Computed values

Q: What does r2SCAN+rVV10 give for Ga2Y3Te2 (space group P-6m2, No. 187) (remark: the magnetic order is undecided)?
A: The net moment is 0.00 μB/atom.

Q: What does PBEsol give for W2B (space group I4/mcm, No. 140)?
A: The net moment is 0.00 μB/atom.

Task: estimate the r2SCAN result for Ru2Mg2Si (space group C2/c, No. 15).
Answer: net moment 0.00 μB/atom

Q: What does r2SCAN+rVV10 give for rock-salt CdO?
A: The net moment is 0.00 μB/atom.

Task: estimate the r2SCAN result for Ti6ZnAl (space group Fm-3m).
Answer: net moment 0.00 μB/atom

Task: estimate the r2SCAN result for Ni7CoSi8 (space group P-1, No. 2).
Answer: net moment 0.00 μB/atom

Q: What does r2SCAN give for Th3GeO4 (space group P4/mmm, No. 123)?
A: The net moment is 0.00 μB/atom.

Q: What does r2SCAN give for BePtTi2 (space group Pmmn, No. 59) (remark: the magnetic order is undecided)?
A: The net moment is 0.00 μB/atom.